Simulation summary

1. TaCuAl2 [P4/mmm, tetragonal]: DFT-r2SCAN elastic constant (C11) 269 GPa, elastic constant (C12) 102 GPa, elastic constant (C13) 96.4 GPa, elastic constant (C33) 270 GPa, elastic constant (C44) 104 GPa, elastic constant (C66) 117 GPa